DFT results

indium(III) phosphide (110) surface, 8.3 Å thin film by HSE06@PBE → calculated band gap 2.0 eV; vs observed: bulk InP (zincblende, F-43m): band gap 1.41 eV (0 K)
monoclinic AgAlSSe (Cc) by HSE03 → calculated band gap 2.3 eV
monoclinic ordered PtS0.5Se1.5 (P2/m) by PET-OMat-S (machine-learned potential) (remark: doubtful: it includes the strain energy of another functional's geometry) → energy of formation -0.4 eV/atom
trigonal ordered Ga0.5Al0.5N (P3m1) by SevenNet-0+D3(BJ) (machine-learned potential) → volume 11 Å³/atom
rhombohedral CaPbS2 (11-20) surface (R-3m), 4.1 Å thin film by GGA-PBEsol → mean distance to the nearest neighbour 2.655 Å, distance between the film's outermost nuclei 1.873 Å, shortest distance between two atoms 2.649 Å
chromium trichloride, two-dimensional crystal by HSE → largest spin moment on one atom 2.750 μB
Hf2ZrSe6, sheet by GGA-PBEsol → lattice constant a 3.730 Å, lattice constant b 9.826 Å, mean distance to the nearest neighbour 2.655 Å, height between the outermost atoms 3.153 Å, mean distance from Se to its 3 nearest neighbours 2.662 Å
tetragonal ordered PbSe0.5Te0.5 (110) surface (P4mm), 6.3 Å thin film by HSE06@PBE → ionization energy 4.7 eV
monoclinic SnPt4Se10 (C2/m), two-dimensional crystal, 2 layers thick by PBE+D3(BJ) → electron affinity 4.6 eV
NaSn5 (P-421m) by AM05 (remark: doubtful) → density of states within about 0.4 eV of the Fermi level 0.244 states/eV per atom
anatase titania (110) surface, 6.7 Å thin film by BLYP → ionization energy 6.4 eV; vs observed: TiO2 (anatase, I41/amd): ionisation energy 7.3 eV (valence band maximum relative to vacuum)
monoclinic Hf3C2N (100) surface (C2/m), 13.7 Å thin film by GGA-PBE → density of states within about 0.2 eV of the Fermi level 0.225 states/eV per atom